{"compound": "Mo2SSe2Te", "space_group": "P3m1, No. 156", "method": "PBE+D3(BJ)", "unit-cell parameter a [Å]": 3.298, "c [Å]": 12.78}
{"compound": "Ta2AsP", "space_group": "Imm2, No. 44", "method": "PBE", "unit-cell parameter a [Å]": 3.378, "unit cell dimension b [Å]": 3.418, "c [Å]": 11.59}
{"compound": "YAu4Ag", "space_group": "F-43m", "method": "PBEsol", "unit-cell parameter a [Å]": 7.693}
{"compound": "Zn6SSe5", "space_group": "P1", "system": "N substituting for Se (site 2 of 5), 1 in 10", "method": "PBEsol", "unit-cell parameter a [Å]": 3.844, "unit cell dimension b [Å]": 6.368, "c [Å]": 10.26, "doped-site bond distance d_avg, averaged over the 4 nearest neighbours [Å]": 1.951, "volume change per atom [%]": -5.563}
{"compound": "Cu4AgZr", "space_group": "F-43m, No. 216", "system": "Ta-on-Zr substitution, 1 in every 4 substituted", "method": "PBEsol", "unit-cell parameter a [Å]": 6.878, "doped-site bond distance d_avg, averaged over the 16 nearest neighbours [Å]": 2.858, "volume change per atom [%]": -1.159}
{"compound": "Si2GeSn", "space_group": "P3m1, No. 156", "system": "Mg-on-Sn substitution, 25% Mg substitution", "method": "r2SCAN", "unit-cell parameter a [Å]": 4.000, "c [Å]": 6.900, "doped-site bond distance d_avg, averaged over the 4 nearest neighbours [Å]": 2.586, "volume change per atom [%]": -0.997}
{"compound": "W3MoGeSi7", "space_group": "Pm", "system": "Al substituting for Si (site 6 of 7), 7.14% Al", "method": "r2SCAN", "unit-cell parameter a [Å]": 4.564, "unit cell dimension b [Å]": 4.562, "c [Å]": 7.904, "doped-site bond distance d_avg, averaged over the 10 nearest neighbours [Å]": 2.652, "volume change per atom [%]": 0.648}
{"compound": "Hf4C3N", "space_group": "Pm-3m", "method": "PBEsol", "unit-cell parameter a [Å]": 4.577}